Calculated properties

Formula  Symmetry  Method  Bulk modulus B0 [GPa]  lab value
Er₂PtS  Cmcm  DFT (r2SCAN)  104  -
NiGaO₃  P1̄  DFT (r2SCAN)  220  -
zinc blende InSb  F4̄3m  DFT (r2SCAN)  43  bulk modulus = 47.4 GPa (zincblende)
FeGe₃  P1̄  DFT (r2SCAN)  79  -
W₃MnB₄  Pmm2  DFT (r2SCAN)  318  -
Pt₉Ag₁₇As  R3m  DFT-PBEsol  157  -
Mg2Si  Fm-3m  r2SCAN+rVV10  59  bulk modulus = 57 GPa
Tb5As4Te  Immm  DFT (r2SCAN)  80  -
BaMg2Ga2N4  Cm  DFT (r2SCAN)  129  -
NbCu  Cmcm  r2SCAN+rVV10  179  -
Sr₄PtO₆  R3̄c  r2SCAN+rVV10  109  -
MgGeTeO₆  P312  r2SCAN+rVV10  144  -